{"compound": "SiO2 on Si3N4", "system": "N atom (bonded to 1 N at 1.51 Å and 2 Si at 1.72 to 1.82 Å; 2.6 Å from the defect's centre; 3.5 Å into the amorphous Si3N4 from the interface) at interstitial O (charge 0; 2.4 Å into the amorphous Si3N4 from the interface) in a stack", "method": "HSE06 hybrid DFT", "remark": "one small model of the interface; atoms move off their sites", "net charge on N from ground-state IAO population analysis [e]": -0.73}
{"compound": "orthorhombic Hf0.5Zr0.5O2(100) on amorphous SiO2", "system": "added N atom (bonded to 1 O at 1.49 Å, 1 Zr at 2.02 Å and 1 Hf at 2.14 Å; 0.6 Å into the orthorhombic Hf0.5Zr0.5O2 from the interface) at an O vacancy with added N (charge +1; 0.6 Å into the orthorhombic Hf0.5Zr0.5O2 from the interface) in a stack", "method": "HSE06 hybrid DFT", "remark": "one small model of the interface; the alloy is an ordered stand-in; includes a wider rearrangement of the stack", "net charge on N from ground-state IAO population analysis [e]": -0.54}